Calculated properties

SrAu2 (space group P6/mmm) by GGA-PBE -> unit-cell parameter a 4.800 Å, lattice parameter c 3.938 Å, density 10.18 g cm⁻³, avg. NN distance rNN 2.980 Å, distance from gold to the closest atom in its first coordination shell 2.771 Å, largest Au–ligand distance in the first coordination shell 2.771 Å
delta′-dititanium nitride (space group #141), +3% equibiaxial strain in (001) by optB88-vdW (remark: doubtful: it includes the strain energy of another functional's geometry) -> strain-induced change in total energy 6.326 meV per atom
rhombohedral ZrSi3C2Ge2 (space group #160) by GGA-PBE -> mean density of states in a window of roughly ±0.2 eV centred on EF 0.372 states/eV per atom
monoclinic TiMo7 (space group #10) by EAM (force field) -> atomic volume 15.8 Å^3/atom